First-principles data

## amorphous Al2O3 with 7.2 OH per nm², reaction O-H* + AlMe2(OiPr) → O-AlMe(OiPr)* + CH4 (AlMe2(OiPr) = isopropoxodimethylaluminium) at a full inhibitor layer of acetic acid (bound by AcOH + OH* → C2H3O2* + H2O; 5.4 per nm²), less one molecule per cell,, 1.11 nm² cell, gas at 10 Pa
transition-state theory on ωB97M-V//r²SCAN+rVV10 results
remark: not checked against measurements; one patch of a glass that a learned potential made; the reference layer relaxed to a lower form; the slab has a lower form; with estimated vibrations
Arrhenius activation energy of the reaction from the adsorbed state (250 °C): 1.55 eV
log10 of the rate constant of the reaction from the adsorbed state in s⁻¹ (250 °C): -1.4
log10 of the reverse rate constant in s⁻¹ (250 °C): 5.5
log10 of the reaction probability per collision (250 °C): -6.6

## a-Si3N4 with 4.3 NH2/nm² and 4.3 NH/nm², reaction N-H* + Hf(NMe2)4 → N-Hf(NMe2)3* + HNMe2 (Hf(NMe2)4 = tetrakis(dimethylamido)hafnium) at a full inhibitor layer of benzotriazole (bound by benzotriazole + NH2* → C6H4N3* + NH3; 3.4 per nm²), less one molecule per cell,, 10 Pa gas pressure, 1.16 nm² cell
transition-state theory on rev-vdW-DF2//r²SCAN+rVV10 results
remark: not checked against measurements; its edge-sharing tetrahedra may be unusually reactive; one patch of a glass that a learned potential made; the slab has a lower form; with estimated vibrations
Arrhenius activation energy of the reaction from the adsorbed state (250 °C): 1.72 eV
log10 of the rate constant of the reaction from the adsorbed state in s⁻¹ (250 °C): -8.1
log10 of the reverse rate constant in s⁻¹ (250 °C): 11.7
log10 of the reaction probability per collision (250 °C): -19.7

## amorphous InGaZnO4 with 6.9 OH per nm², reaction O-H* + SiMe3(NMe2) → O-SiMe3* + HNMe2 (SiMe3(NMe2) = (dimethylamino)trimethylsilane), 1.16 nm² cell, gas at 10 Pa
transition-state theory on optB88-vdW//r²SCAN+rVV10 results
remark: r2SCAN+rVV10 missed its lab check on sticking probabilities; one patch of a glass that a learned potential made; the slab has a lower form
Arrhenius activation energy of the reaction from the adsorbed state (250 °C): 0.72 eV
log10 of the rate constant of the reaction from the adsorbed state in s⁻¹ (250 °C): 5.7
log10 of the reverse rate constant in s⁻¹ (250 °C): -0.7
log10 of the reaction probability per collision (250 °C): -3.3

## Cu native-oxide surrogate, Cu2O(100) with 5.6 bridging OH per square nanometer, reaction O-H* + AlMe2(OiPr) → O-AlMe2* + iPrOH (AlMe2(OiPr) = isopropoxodimethylaluminium), 10 Pa gas pressure, 1.43 nm² cell
transition-state theory on optB88-vdW//r²SCAN+rVV10 results
remark: r2SCAN+rVV10 missed its lab check on sticking probabilities; includes a rearrangement of the surface
Arrhenius activation energy of the reaction from the adsorbed state (250 °C): 0.43 eV
log10 of the rate constant of the reaction from the adsorbed state in s⁻¹ (250 °C): 9.3

## bare Mo(110) surface, reaction BuCN → C5H8N* + H* (by C-H scission; BuCN = pentanenitrile), 10 Pa gas pressure, 1.12 nm² cell
transition-state theory on rev-vdW-DF2//r²SCAN+rVV10 results
remark: this method missed its lab check on sticking probabilities
Arrhenius activation energy of the reaction from the adsorbed state (250 °C): 0.62 eV
log10 of the rate constant of the reaction from the adsorbed state in s⁻¹ (250 °C): 6.2
log10 of the reverse rate constant in s⁻¹ (250 °C): 5.3
log10 of the reaction probability per collision (250 °C): 0.0

## bare Cu(111) surface, reaction CoCp2 → C10H9Co* + H* (by C-H scission; CoCp2 = bis(cyclopentadienyl)cobalt) at a full inhibitor layer of acetylacetone (enol) (bound by Hacac → C5H7O2* + ½ H2; 2.7 per nm²), 10 Pa gas pressure, 1.48 nm² cell
transition-state theory on rev-vdW-DF2//r²SCAN+rVV10 results
remark: not checked against measurements; the inhibitors move aside, over an unknown barrier; with estimated vibrations
Arrhenius activation energy of the reaction from the adsorbed state (250 °C): 1.54 eV
log10 of the rate constant of the reaction from the adsorbed state in s⁻¹ (250 °C): -3.6
log10 of the reverse rate constant in s⁻¹ (250 °C): 4.2
log10 of the reaction probability per collision (250 °C): -14.8

## amorphous SiO2 with 4.1 OH per nm², reaction O-H* + HfCp(NMe2)3 → O-Hf(C5H5)(NMe2)2* + HNMe2 (HfCp(NMe2)3 = (cyclopentadienyl)tris(dimethylamido)hafnium) at a full inhibitor layer of bis(dimethylamino)dimethylsilane (bound by SiMe2(NMe2)2 + H* → SiC4H12N* + C2H7N; 2.1 per nm²), less one molecule per cell,, 1.45 nm² cell, gas at 10 Pa
transition-state theory on HSE06-D3(BJ)//r²SCAN+rVV10 results
remark: not checked against measurements; one patch of a glass that a learned potential made; the reference layer relaxed to a lower form; the slab has a lower form; with estimated vibrations
Arrhenius activation energy of the reaction from the adsorbed state (250 °C): 0.10 eV
log10 of the rate constant of the reaction from the adsorbed state in s⁻¹ (250 °C): 11.4
log10 of the reverse rate constant in s⁻¹ (250 °C): 5.4
log10 of the reaction probability per collision (250 °C): -0.2

## bare W(110) surface, reaction HfCp(OMe)3 → C8H13HfO3* + H* (by C-H scission; HfCp(OMe)3 = (cyclopentadienyl)trimethoxohafnium) at a full inhibitor layer of acetylacetone (enol) (bound by Hacac → C5H7O2* + ½ H2; 2.7 per nm²), 10 Pa gas pressure, 1.48 nm² cell
transition-state theory on r²SCAN+rVV10 results
remark: not checked against measurements; with estimated vibrations
Arrhenius activation energy of the reaction from the adsorbed state (250 °C): 1.11 eV
log10 of the prefactor of the reaction from the adsorbed state in s⁻¹ (250 °C): 7.1
log10 of the rate constant of the reaction from the adsorbed state in s⁻¹ (250 °C): -3.6
log10 of the reverse rate constant in s⁻¹ (250 °C): 6.7
log10 of the reaction probability per collision (250 °C): -16.6

## bare TiN(100), reaction [C2F3O2]* + MoO2Cl2 → Cl* + [C2F3O2]MoO2Cl* at a full inhibitor layer of CF3COOH (bound by CF3COOH → C2O2F3* + ½ H2; 5.6 per nm²), less one molecule per cell,, 1.78 nm² cell, gas at 10 Pa
transition-state theory on r²SCAN+rVV10 results
remark: not checked against measurements; an unconfirmed saddle; with estimated vibrations
Arrhenius activation energy of the reaction from the adsorbed state (400 °C): 3.34 eV
log10 of the prefactor of the reaction from the adsorbed state in s⁻¹ (400 °C): 13.2
log10 of the rate constant of the reaction from the adsorbed state in s⁻¹ (400 °C): -11.8
log10 of the reverse rate constant in s⁻¹ (400 °C): 8.3
log10 of the forward rate per site in s⁻¹, ignoring the reverse reaction (400 °C): -12.0

## bare Ru(0001), reaction Ru(EtCp)2 → C14H17Ru* + H* (by C-H scission; Ru(EtCp)2 = bis(ethylcyclopentadienyl)ruthenium) at a full inhibitor layer of 1,2,4-triazole (bound by triazole → C2H3N3*; 3.8 per nm²), 1.57 nm² cell, gas at 10 Pa
transition-state theory on r²SCAN+rVV10 results
remark: not checked against measurements; an unconfirmed saddle; the inhibitors move aside, over an unknown barrier; with estimated vibrations
Arrhenius activation energy of the reaction from the adsorbed state (250 °C): 0.67 eV
log10 of the prefactor of the reaction from the adsorbed state in s⁻¹ (250 °C): 12.8
log10 of the rate constant of the reaction from the adsorbed state in s⁻¹ (250 °C): 6.4
log10 of the reverse rate constant in s⁻¹ (250 °C): 8.5
log10 of the reaction probability per collision (250 °C): -4.4

## bare Pt(111) surface, reaction HfCl4 → HfCl3* + Cl* at a full inhibitor layer of 3-hexyne (bound by hexyne → C6H9* + ½ H2; 3.0 per nm²), less one molecule per cell,, 10 Pa gas pressure, 1.67 nm² cell
transition-state theory on r²SCAN+rVV10 results
remark: not checked against measurements; with estimated vibrations
Arrhenius activation energy of the reaction from the adsorbed state (250 °C): 0.52 eV
log10 of the prefactor of the reaction from the adsorbed state in s⁻¹ (250 °C): 13.1
log10 of the rate constant of the reaction from the adsorbed state in s⁻¹ (250 °C): 8.1
log10 of the reverse rate constant in s⁻¹ (250 °C): 11.2
log10 of the forward rate per site in s⁻¹, ignoring the reverse reaction (250 °C): 4.1

## OH-terminated amorphous HfO2 (6.7 OH nm⁻²), reaction O-H* + BCl3 → O-BCl2* + HCl, 10 Pa gas pressure, 1.19 nm² cell
transition-state theory on HSE06-D3(BJ)//r²SCAN+rVV10 results
remark: r2SCAN+rVV10 missed its lab check on sticking probabilities; includes a surface proton's move; one patch of a glass that a learned potential made; the products lie above the transition state; the saddle covers only an earlier part of the step; with estimated vibrations
Arrhenius activation energy of the reaction from the adsorbed state (250 °C): 0.37 eV
log10 of the rate constant of the reaction from the adsorbed state in s⁻¹ (250 °C): 9.6